crystal  space group  functional  result
wurtzite beryllia  P6₃mc, No. 186  HSE06  complexity factor of the electrons in HSE06 1; electron mass in HSE06, in the lightest direction 0.54 mₑ; electron mass in HSE06, in the heaviest direction 0.62 mₑ; assured complexity factor of the electrons in HSE06 1; assured density-of-states mass of the electrons in HSE06 0.59 mₑ; least vertical distance from the electrons' band to the next, near its edge, in HSE06, up to 5 eV 4.02 eV
orthorhombic stannous tungstate  Pnna, No. 52  HSE06  complexity factor of the electrons in HSE06 3.5; electron mass in HSE06, in the lightest direction 0.69 mₑ; least vertical distance from the electrons' band to the next, near its edge, in HSE06 0.00 eV; assured complexity factor of the electrons in HSE06 3.5; assured density-of-states mass of the electrons in HSE06 3.19 mₑ; least vertical distance from the electrons' band to the next, near its edge, in HSE06, up to 5 eV 0.00 eV
MgHgO2  R-3m  HSE06  complexity factor of the electrons in HSE06 9.2; electron mass in HSE06, in the lightest direction 0.33 mₑ; electron mass in HSE06, in the heaviest direction 1.46 mₑ; assured complexity factor of the electrons in HSE06 9.2; assured density-of-states mass of the electrons in HSE06 1.92 mₑ; least vertical distance from the electrons' band to the next, near its edge, in HSE06, up to 5 eV 3.40 eV
monoclinic Ba₂Bi₂O₅  P2₁/c, No. 14  HSE06  complexity factor of the electrons in HSE06 1; electron mass in HSE06, in the lightest direction 0.44 mₑ; electron mass in HSE06, in the heaviest direction 0.79 mₑ; least vertical distance from the electrons' band to the next, near its edge, in HSE06 0.85 eV; assured complexity factor of the electrons in HSE06 1; assured density-of-states mass of the electrons in HSE06 0.61 mₑ